Computed values

| formula | space group | system | theory | remark | result |
|---|---|---|---|---|---|
| Pd2AgBi | Fm-3m | - | r2SCAN+rVV10 | - | average volume per atom 17.9 Å³/atom |
| PbSn4Te5 | I4/mmm | (110) face | HSE06, as a correction to r2SCAN+rVV10 | about 0.7 eV more on a face of like energy | HSE06 ionisation potential (IP) 4.03 eV; electron affinity (EA) from the HSE06 hybrid functional 3.68 eV |
| GeSiS4 | I-4 | - | r2SCAN+rVV10 | - | calculated density 2.81 g/cm^3; energy above the convex hull of competing phases -1 meV per atom; cohesive energy per atom 4.11 eV/atom |
| CaTi3O7 | Pnma | - | r2SCAN, harmonic | - | lowest optical phonon frequency ω_opt(Γ) in r2SCAN (< 0 if imaginary) 69 cm-1; highest Γ-point phonon frequency without LO-TO splitting (r2SCAN) 1033 cm-1; min. cell-doubling phonon freq. (r2SCAN, imaginary as negative) 39 cm-1; largest-magnitude imaginary frequency in the r2SCAN phonon spectrum (shown as negative, 0 if none) 0 cm-1; highest phonon frequency calculated with r2SCAN 1041 cm-1; ⟨ωph⟩ (r2SCAN) 394 cm-1 |